Formula & Symmetry & Case & Theory & Remark & Result \\
\hline
Ni$_3$Li$_2$Si & R$\bar{3}$m & - & GGA-PBEsol & - & lowest zone-center optical phonon frequency (negative if imaginary) 120.3 cm-1 \\
Sn$_4$Fe & I4/mmm & - & GGA-PBEsol & - & bulk elastic modulus 77 GPa \\
MgMo2Au3 & P4/mmm & on the lattice of MgMo2Rh3 & r²SCAN & - & ρλ figure of merit for c-axis transport 21.72 10⁻¹⁶ Ω m² \\
TlPbRbBr$_6$ & P312 & - & DFT-LDA & - & volume 36.2 A^3/atom \\
SnSb$_2$Te$_4$ & R$\bar{3}$m & biaxially strained by -2.4% in the (0001) plane & r²SCAN & - & computed minimum direct band gap 0.496 eV \\
CoTiSi & P$\bar{6}$2m & - & GGA-PBEsol & doubtful: the average over energy may be far from the value at the Fermi level itself, and can even change the other way & near-Fermi-level density of states (DOS, window half-width ≈ 0.2 eV) 0.719 states/eV per atom \\
Ti$_2$Nb$_2$CN & Pm & - & GGA-PBEsol & doubtful: it relaxed to a cell whose proportions differ from the given one's by over 8% & near-Fermi-level density of states (DOS, window half-width ≈ 0.2 eV) 0.474 states/eV per atom; shear modulus (VRH average) 106.2 GPa; VRH-averaged elastic modulus E 274.5 GPa; ħω_p (directional average) 2.992 eV; ρ × λ (directional average) 17.93 10⁻¹⁶ Ω m²; ν$_H$ 0.292 \\
Al$_2$Se$_2$S & Cm & - & rVV10 & doubtful & reciprocal of the direction-averaged inverse hole effective mass 0.789 m_0 \\
Zn$_2$Ba$_2$SiGe & P$\bar{6}$m2 & - & PET-MAD-S 1.6 (machine-learned potential) & - & shear modulus (VRH average) 33.27 GPa; VRH-averaged elastic modulus E 80.95 GPa; elastic stiffness coefficient c$_{11}$ 100.5 GPa; elastic stiffness coefficient c$_{12}$ 18.57 GPa; elastic stiffness coefficient c$_{13}$ 28.46 GPa; elastic stiffness coefficient c$_{33}$ 77.39 GPa \\
CdMg4O5 & I-4m2 & - & PET-OMAD-S+D3(BJ) (machine-learned potential) & - & volume 12.5 A^3/atom \\
AlBeSiP$_3$ & Cc & - & r²SCAN+D3(BJ) & doubtful & CBM effective mass 0.35 m_0 \\
In$_2$Al$_2$PAsSb$_2$ & Fmm2 & - & r²SCAN & - & cell parameter a 8.517 Å; b lattice parameter 8.633 Å; c lattice constant 12.18 Å; density 4.697 g cm⁻³; mean nearest-neighbor separation 2.538 Å \\
Al$_4$TiIr$_2$ & R$\bar{3}$m & in the Ir$_2$CuAl$_4$ lattice & r²SCAN & - & lowest zone-center optical phonon frequency (negative if imaginary) 93.01 cm-1 \\
BeCdZn2Te4 & P-4m2 & - & r²SCAN & - & density 5.537 g cm⁻³; mean nearest-neighbor separation 2.613 Å; cell parameter a 4.298 Å; c lattice constant 12.38 Å; ⟨d⟩ from the Be site to its 4 NNs 2.520 Å \\
PdTa$_4$ & Fmmm & - & EAM (force field) & doubtful: it relaxed to a cell whose proportions differ from the given one's by over 8% & lowest zone-center optical phonon frequency (negative if imaginary) 35.54 cm-1 \\
GaAgSe$_2$O$_8$ & C2/m & biaxially strained by -3% in the (001) plane, cell otherwise fixed & r²SCAN & - & static ε$_r$ 8.4 \\